Simulation summary

When Sc2GaAlN4 (P2/m) (+2% uniaxial strain along [100]) is calculated with GW (G₀W₀@r2SCAN) (remark: doubtful: the step to a band edge, which was taken from another method's bands, may not hold here), the calculated VBM–CBM gap is 2.47 eV. We ran DFT-LDA on tetragonal Au₂Hf (I4/mmm, tetragonal) and found that its K_0 is 193 GPa. When orthorhombic ordered HgS₀.₅Se₀.₅ (Pmn2₁, orthorhombic) is calculated with r2SCAN meta-GGA, the frequency of the lowest Γ-point optical mode (negative values denote imaginary frequencies) is 14.48 1/cm. When tetragonal Pb₅C₄Ge (I-4m2, tetragonal) is calculated with HSE06 hybrid DFT, the calculated VBM–CBM gap is 0.00 eV. When monoclinic Al₆Cu₅Co (C2/m, monoclinic) is calculated with GGA-PBEsol, the ρ_calc is 5.942 g/cc, the average nearest-neighbor distance ⟨d_NN⟩ is 2.508 angstrom, the lattice constant a is 8.268 angstrom, the b-axis lattice constant is 5.875 angstrom, the c is 6.497 angstrom and the β angle of the conventional unit cell is 107.5 deg. When tetragonal HfLi₄S₄ (I-42m, tetragonal) is calculated with GGA-PBEsol, the frequency of the lowest Γ-point optical mode (negative values denote imaginary frequencies) is 112.5 1/cm, the mean electronic dielectric constant ε_∞ is 3.976, the n_avg (long-wavelength limit, mean over directions) is 1.994 and the birefringence (n_e − n_o) is -0.005. When CsScBiH (P3m1) is calculated with r2SCAN meta-GGA, the static k value is 9.5. When trigonal Zn₂MgSeTe₂ (P3m1, trigonal) (uniaxial [0001] strain of +2.4%) is calculated with r2SCAN meta-GGA, the average lateral strain is -0.589 %. We ran GGA-PBEsol on orthorhombic In₂SbPS₆ (Pmn2₁, orthorhombic) and found that its electron effective mass is 0.43 m₀. We ran GGA-PBEsol on ZrTi2TaGe2 (P4mm) and found that its formation enthalpy is -0.65 eV/atom. When rhombohedral GaZnAsS (R3m, rhombohedral) (+2.25% biaxial strain in (0001), no Poisson relaxation) is calculated with MACE-MPA-0 (machine-learned potential), the ΔE vs. the undeformed cell is 10.81 meV atom⁻¹ and the average in-plane stress (tensile positive) is 3.292 GPa. We ran revTPSS on cubic GaRu₂W (Fm-3m, cubic) and found that its volume per atom is 14.1 Å³ per atom. When rhombohedral Mo₂SSeTe₂ (R3m, rhombohedral) is calculated with revPBE0, the calculated VBM–CBM gap is 1.66 eV. When orthorhombic Ru₂FeV₅ (Cmmm, orthorhombic) is calculated with HSE12, the calculated VBM–CBM gap is 0.00 eV. We ran r2SCAN meta-GGA on rutile GeO2 (P42/mnm) (+4.5% shear strain between [001] and [100]) and found that its frequency of the lowest Γ-point optical mode (negative values denote imaginary frequencies) is 164.3 1/cm. When MnFeGa2 (Fm-3m) (on the lattice of MnFeAl2) is calculated with r2SCAN meta-GGA, the frequency of the lowest Γ-point optical mode (negative values denote imaginary frequencies) is 171.6 1/cm.